Simulation summary

Calculations on the recoil ejection of Si from the surface of clean Si(100)-p(2×2) with buckled dimers (Si PKA (outermost, 3 Si–Si bonds to the surface), E_PKA = 8.431 eV at 0° to the outward normal, 1.18 nm² cell, 0 K, 1 trajectory) with r2SCAN molecular dynamics yield a height of the Si atom above its initial position at 76.47 fs of 3.57 Å, a height of the Si atom above its initial position at 93.85 fs of 4.04 Å and a height of the Si atom above its initial position at 112.26 fs of 4.50 Å.

With r2SCAN molecular dynamics, we obtain for the recoil ejection of Si from the surface of rearranged a-Si3N4 slab with NH2 and NH species (single recoil event of 19.35 eV, Si knocked outward at 0° to the surface normal, starting 3.29 Å below the highest atom, 4 Si-N bonds to the substrate, 1.16 nm² supercell at 0 K) (remark: a learned potential made the glass) a height of the Si atom above its initial position at 4.81 fs of 0.54 Å, a height of the Si atom above its initial position at 10.4 fs of 1.06 Å, a height of the Si atom above its initial position at 16.51 fs of 1.59 Å, a height of the Si atom above its initial position at 21.97 fs of 2.02 Å, a height of the Si atom above its initial position at 29.17 fs of 2.54 Å and a height of the Si atom above its initial position at 37.57 fs of 3.06 Å.

With r2SCAN molecular dynamics, we obtain for the recoil ejection of Si from the surface of bare Si0.5Ge0.5(100), with buckled dimers (p(2×2)) (kick along the outward normal to the Si atom, which has 2 Si-Ge and 1 Si-Si bonds to the surface and lies 0.90 Å below the highest atom, 1.22 nm² cell at 0 K, one trajectory after a recoil of 6.718 eV) a height of the Si atom above its initial position at 8.03 fs of 0.54 Å, a height of the Si atom above its initial position at 16.8 fs of 1.07 Å, a height of the Si atom above its initial position at 24.73 fs of 1.51 Å, a height of the Si atom above its initial position at 35.13 fs of 2.04 Å, a height of the Si atom above its initial position at 47.83 fs of 2.55 Å and a height of the Si atom above its initial position at 65.32 fs of 3.07 Å.